Computed values

Calculations on N(CH3)2* → CH3NCH2* + H* on the Si-terminated (10-11) surface of hexagonal MoSi2 with rev-vdW-DF2 yield a C-H distance in the transition state (breaking bond) of 1.63 Å, a magnitude of the transition state's imaginary frequency (rigid slab) of 578 cm-1, a net Bader charge on the adsorbate in the transition state of -0.77 e and a zero-point correction to the forward barrier of -0.17 eV.

With r²SCAN, we obtain for the bcc Nb(110) / bcc W(110) junction (bottom → top, ε_max = 2.1%, close-packed rows ∥) (remark: an idealized interface) a net Bader charge per area of the lower Nb of 3.3 e/nm² and a net Bader charge per area of the upper W of -3.3 e/nm².

Calculations on the reaction O-H* + AlMe3 → O-AlMe2* + CH4 (AlMe3 = trimethylaluminium) at a full inhibitor layer of (dimethylamino)trimethylsilane (bound by SiMe3(NMe2) + H* → SiC3H9* + C2H7N; 2.8 per nm²) on amorphous SiO2 film surface with an areal OH density of 4.1/nm² (in-plane cell area 1.45 nm²) with rev-vdW-DF2//r²SCAN+rVV10 (remark: not checked against measurements; one patch of a glass that a learned potential made; the slab has a lower form) yield a transition-state energy (relative to the separated reactants) of 0.71 eV, an activation barrier (from the adsorbed state) of 1.18 eV, a shift of the transition-state energy by the inhibitor (inhibited less uninhibited surface, each at its best site) of 1.50 eV, a reaction energy (from the separated reactants to the adsorbed products) of -1.33 eV and a reaction energy (from the separated reactants to the separated products) of -1.48 eV.

Calculations on the surface reaction Al(acac)Cl(ads) → AlCl(ads) + acac(ads) on the Al/Ir termination of IrAl(110) (acac: acetylacetonate) with rev-vdW-DF2 (remark: this method missed its lab check; DFT didn't follow the whole path) yield an activation barrier from the adsorbed reactant of 1.43 eV.

With transition-state theory on ωB97M-V//r²SCAN+rVV10, we obtain for the etch step (*Si)Si(OH)3 + HF(g) → *SiH + SiF(OH)3(g) (HF breaking the last Si-Si back bond; once the site has reacted with 2 H2O) on mono-H-terminated Si(111), one H per top-layer Si (1.15 nm² slab cell) (remark: r2SCAN+rVV10 missed its lab check on barriers) a log10 of the rate of crossing the barrier in s⁻¹ (from the gas at 1 Torr, per free site, 25 °C) of -18.7, a log10 of the rate of crossing the barrier in s⁻¹ (from the gas at 1 Torr, per free site, 250 °C) of -9.7, a log10 of the rate of crossing the barrier in s⁻¹ (from the gas at 1 Torr, per free site, 600 °C) of -4.8, a log10 of the rate constant of crossing the barrier in s⁻¹ (from the adsorbed state, 25 °C) of -16.2, a log10 of the rate constant of crossing the barrier in s⁻¹ (from the adsorbed state, 250 °C) of -4.0 and a log10 of the rate constant of crossing the barrier in s⁻¹ (from the adsorbed state, 600 °C) of 2.5.

With LAK ΔSCF on r²SCAN geometries, we obtain for a Zn atom (with a share of the trapped electrons; neighbours O at 1.90, 1.93 and 2.05 Å; nearest metal In at 2.64 Å; 4.1 Å from the defect) at interstitial H (charge -1; as a hydroxyl; nearest metals Zn at 2.1 Å, In at 2.4 Å, Zn at 2.5 Å, Zn at 2.6 Å and Zn at 2.9 Å) in In-Ga-Zn oxide (amorphous, 5:1:6 metal atomic ratio) (remark: not checked against measurements; a learned potential made the glass; the structure isn't a minimum in HSE06; it may ionize in a larger cell; metals trap two of the electrons, and in HSE06 such forms are almost never as stable as charge +1; includes a lasting rearrangement of the glass; without the cell's charged background, about 0.2 eV higher per unit of positive charge) a core-level Zn 2p binding-energy shift (relative to its element's mean in the defect-free film) of -0.42 eV.

With r²SCAN, we obtain for nickel substituting for silicon (Ni(Si)) in tungsten disilicide [#139] (remark: not checked against measurements) a formation energy relative to that of Ni's most stable site (extreme W-rich limit, where a native defect costs no energy) of 0.00 eV, a formation energy relative to that of Ni's most stable site (extreme Si-rich limit, where a native defect costs no energy) of 3.59 eV and a formation energy relative to that of Ni's most stable site (chemical potentials midway between their two extremes) of 0.00 eV.

With r²SCAN, we obtain for a freestanding NW (wire axis ∥ [2-1-10], D = 0.96 nm) of osmium [#194] (14-atom repeat unit) (remark: magnetic here, unlike the bulk, perhaps spuriously; functionals differ widely on its moments; another spin state competes) a largest atomic magnetic moment of 0.21 μB, a lowest atomic magnetic moment (negative if opposed to the largest) of 0.00 μB and a net sum of the atomic magnetic moments (per 14-atom cell) of 0.68 μB.

With LDA on rescaled PBEsol geometries, we obtain for the A-type step on the (111) surface of nickel disilicide (CaF2-type, unreconstructed vicinal (113), 5.5 Å wide terraces terminated by a complete Si-Ni-Si trilayer, stoichiometric monolayer-high step, lowest-energy edge (PBEsol, midpoint of the chemical potential range), least coordinated atom Si (CN = 5)) (remark: such dipoles came out smaller than the few measured ones) a step dipole moment per period (positive if it lowers the work function) of -0.273 D.

With HISS, we obtain for Sb on Al's site in α-Al2O3 [R-3c] (net spin 0 μB at charge +2 and 1 μB at charge +1) (remark: one charge is never the lowest (negative U)) a mass-weighted displacement ΔQ between the charge states (+2/+1) of 2.30 amu^½ Å and a largest displacement of an atom between the charge states (+2/+1) of 0.20 Å.

Calculations on Bi-substituted 3C-SiC (F-43m, 1.56% of the C sublattice, dopant concentration 7.6×10²⁰ cm⁻³) (neutral dopants in a periodic supercell, undoped r2SCAN lattice parameters, without SOC) with TASK on r²SCAN geometries (remark: not checked against measurements) yield a dopant scattering potential for electrons (rms matrix element times cell volume, between states 1.44 Å⁻¹ apart and 0.00 eV from the band edge) of 220 eV Å³.

Calculations on gaseous IrCp(NMe3) (name: (cyclopentadienyl)(trimethylamine)iridium) with binary-encounter-Bethe (BEB) theory on Hartree-Fock orbitals with an ωB97M-V threshold (remark: not checked against measurements; Hartree-Fock's electronic state may differ from DFT's) yield a peak total electron-impact ionization cross section of 29.8 Å² and an electron energy at the peak of the ionization cross section of 72 eV.

Calculations on an O atom (bonded to 3 In; 3.25 Å from the defect) at an O vacancy (charge 0; the missing O was bonded to 3 In and 1 Ga; nearest metals Ga at 1.8 Å, In at 2.0 Å, In at 2.3 Å, In at 2.6 Å and Ga at 3.6 Å) in amorphous InGaZnO4 with r²SCAN (remark: not checked against measurements; a learned potential made the glass; it may ionize in a larger cell; with the core hole its sign may differ) yield an initial-state O 1s binding-energy shift (relative to its element's mean in the defect-free film) of -0.60 eV and an initial-state O 1s binding-energy shift (relative to the same atom without the defect) of -0.04 eV.

Calculations on a surface Si atom (bonded to 4 N; 2.8 Å below the surface's top heavy atom; one of 9 alike) of Si3N4(0001) (β phase, OH: 6.0 nm⁻², NH: 6.0 nm⁻²) with r²SCAN on r²SCAN+rVV10 geometries (remark: the surface is metastable, as it has a lower form) yield a Bader charge of Si (ground state) of 3.09 e and a Bader charge of Si (with the core hole, counting its charge) of 3.07 e.

Calculations on the reaction HfCp(NMe2)3 → Hf(C5H5)(NMe2)2* + NMe2* (HfCp(NMe2)3 = (cyclopentadienyl)tris(dimethylamido)hafnium) at a full inhibitor layer of butanethiol (bound by BuSH → C4H9* + S* + ½ H2; 2.7 per nm²) on clean W(110) (in-plane cell area 1.48 nm², pressure of the gas 10 Pa) with transition-state theory on optB88-vdW//r²SCAN+rVV10 (remark: not checked against measurements; an unconfirmed saddle; the inhibitors move aside, over an unknown barrier; the product can fall back, so it assumes a further step that takes 1 s; with estimated vibrations) yield a log10 of the net rate per site in s⁻¹, ignoring competing reactions (150 °C) of -21.1, a log10 of the net rate per site in s⁻¹, ignoring competing reactions (250 °C) of -20.9 and a log10 of the net rate per site in s⁻¹, ignoring competing reactions (350 °C) of -20.7.

With RPBE ΔSCF on r²SCAN+rVV10 geometries, we obtain for a surface Ru atom (bonded to 6 Al and 4 Ru, and to Cl of the adsorbate; 0.1 Å above the adsorbate-free surface's top heavy atom; one of 2 alike) beside adsorbed atomic Cl on pristine RuAl (110) facet (adsorption density 1.00 nm⁻²) (remark: its lab check passed, but had no case like this) a core-level Ru 3d5/2 binding-energy shift (relative to the substrate's own line) of -0.02 eV.

With CCSD(T)//ωB97X-D3(BJ), we obtain for the gas-phase dissociative ionization e⁻ + SiMe(NEt2) → Si(NEt2)⁺ + CH3 + 2 e⁻ (remark: not checked against measurements) a thermochemical threshold energy at 0 K of 9.18 eV.

Calculations on the insertion reaction AlF3 + SiH2 → Al(SiH2F)F2 in the gas phase with ωB97X-D3(BJ) yield a Hirshfeld charge on the Al in the product of 0.63 e and a Hirshfeld charge on the Si in the product of 0.29 e.

With ωB97M-V//ωB97X-D3(BJ), we obtain for the gas-phase dissociative electron attachment e⁻ + Cu(OEt) → Cu + OEt⁻ (remark: not checked against measurements) a thermochemical threshold energy at 0 K of 0.94 eV.

With transition-state theory on ωB97M-V//r²SCAN+rVV10, we obtain for the reaction aniline → NHPh* + H* (by N-H scission, opening one of the surface's Si-Ge bonds) on Si0.5Ge0.5(100), with OH on each dimer's Si and H on its Ge, on alternate sides of the row (in-plane cell area 1.22 nm², pressure of the gas 10 Pa) (remark: r2SCAN+rVV10 missed its lab check on sticking probabilities; a higher saddle may lie on the way; one random arrangement of the alloy) a Arrhenius activation energy of the reaction from the adsorbed state (250 °C) of 0.90 eV, a log10 of the rate constant of the reaction from the adsorbed state in s⁻¹ (250 °C) of 3.3, a log10 of the reverse rate constant in s⁻¹ (250 °C) of 0.3 and a log10 of the forward rate per site in s⁻¹, ignoring the reverse reaction (250 °C) of -3.3.

Calculations on the gas-phase dissociation GeCp2 → GeCp + Cp with r²SCAN-D4//ωB97X-D3(BJ) (remark: not checked against measurements) yield a bond dissociation energy at 0 K of 2.63 eV.

With HSE06 ΔSCF on r²SCAN geometries, we obtain for an In atom (neighbours O at 2.12, 2.14, 2.15, 2.19 and 2.35 Å; H at 1.75 Å; nearest metal Ga at 2.97 Å; 1.75 Å from the defect) at interstitial H (charge -1; as H on metal; nearest metals In at 1.8 Å, In at 1.9 Å, Ga at 2.8 Å, In at 3.4 Å and Ga at 3.5 Å) in amorphous In-Ga-Zn oxide (In:Ga:Zn = 2:1:1) (remark: not checked against measurements; a learned potential made the glass; usually not the lowest form at this charge; without the cell's charged background, about 0.2 eV higher per unit of positive charge) a core-level In 3d binding-energy shift (relative to its element's mean in the defect-free film) of -0.26 eV.

Calculations on the reaction O-H* + SiH4 → O-SiH3* + H2 on amorphous HfO2 film surface with an areal OH density of 6.7/nm² (in-plane cell area 1.19 nm², pressure of the gas 10 Pa) with transition-state theory on ωB97M-V//r²SCAN+rVV10 (remark: r2SCAN+rVV10 missed its lab check on sticking probabilities; one patch of a glass that a learned potential made) yield a log10 of the net rate per site in s⁻¹, ignoring competing reactions (150 °C) of -4.7, a log10 of the net rate per site in s⁻¹, ignoring competing reactions (250 °C) of -3.6, a log10 of the net rate per site in s⁻¹, ignoring competing reactions (350 °C) of -2.8 and a log10 of the net rate per site in s⁻¹, ignoring competing reactions (450 °C) of -2.2.

Calculations on P42/nmc tetragonal ZrO2, Y on 6.25% of cation sites, compensating O vacancies on 1.56% of O sites (lattice-matched to the polar phase's (001) plane under 0% biaxial strain, own minimum-energy orientation, cation disorder from a single Zr30Y2O63 SQS) with HSE06 on r²SCAN+rVV10 geometries (remark: the same calculation in r2SCAN+rVV10 missed its lab check) yield an energy relative to the polar Pca21 film of 15.0 meV per formula unit.

Calculations on the aqueous conversion of [VO(C6H5O2)(OH)(H2O)2]⁺ (distorted octahedral, singlet, ligand bound by 1 phenolic O and 1 phenolic OH, protonated at coordinated phenolic O) to [VO2(C6H6O2)(H2O)3]⁺ (octahedral, singlet, ligand bound by 1 phenolic OH, protonated at coordinated phenolic O and phenolic O) (balanced by liquid water; ligand, in any protonation state: catecholate) with r²SCAN-D4/SMD//B3LYP-D4 with no outer waters (remark: not checked against measurements) yield a standard Gibbs energy change at 25 °C of 53.0 kJ/mol.

Calculations on gaseous GeH2Ph (name: dihydrido(phenyl)germanium) with ωB97M-V//ωB97X-D3(BJ) yield a change in the cation's energy on relaxing from the neutral's geometry of -0.79 eV and a change in the anion's energy on relaxing from the neutral's geometry of -0.57 eV.

Calculations on gaseous Rh(chd) (name: (1,3-cyclohexadiene)rhodium) with B2GP-PLYP-D3(BJ)//ωB97X-D3(BJ) (remark: not checked against measurements; spin-contaminated) yield a vertical electron affinity of 0.28 eV, an adiabatic electron affinity of 0.34 eV and an anion vertical detachment energy of 0.36 eV.

With optB88-vdW//rev-vdW-DF2, we obtain for CH2C(CH2)OH/Ni(111) (remark: the same calculation in rev-vdW-DF2 missed its lab check) a formation energy (against CH4(g), H2O(g) and H2(g)) of 2.67 eV.

With optB88-vdW//rev-vdW-DF2, we obtain for the reaction CHCCHCCHCHO* → CHCCHCCHCO* + H* on Ru(0001) (remark: not checked against measurements) a reaction energy (each species adsorbed separately) of -0.44 eV.

Calculations on the (101) facet of zirconium trialuminide [#139] (outer planes as cut: Zr/Al/Zr/Al at depths of 0.0/0.5/0.9/1.4 Å, axes: 4.0 × 4.0 × 17.3 Å) with optB88-vdW//rev-vdW-DF2 (remark: not checked against measurements) yield a surface energy (at mid-range chemical potentials) of 2.24 J/m2.

Calculations on the Si-O bond-breaking step in wet etching of Al silicate by aqueous HF (cluster model Si(OH)3-OAl(OH)2(H2O)) (3 additional explicit waters, etchant concentration 1 mol/L, associative mechanism, alternative to the lowest-energy path located) with LC-ωPBE-D3(BJ)/SMD//B3LYP-D4 (remark: this method missed its lab check; the metal has fewer neighbors than in many solids, so may react far more easily than its film; the metal may hold too few waters; forms with a further bridge, which can be much lower, were left out) yield a Gibbs energy barrier at 25 °C (largest rise from the reactants or any minimum reached first) of 71.8 kJ/mol.

With GGA-PBEsol, we obtain for Ag_3 cluster on the clean distorted cubic TaN(100) surface (lowest-energy flat-lying configuration) (remark: a soft, vacancy-free slab, unlike the real crystal) a shortest Ag-Ag distance within the cluster of 2.72 Å, a shortest distance to a surface N atom of 2.61 Å, a net Bader charge on the cluster of -0.62 e, a net Hirshfeld spin moment on the cluster of 0.0 μB and an adhesion energy against the free cluster frozen in this shape (positive if bound) of 3.76 eV.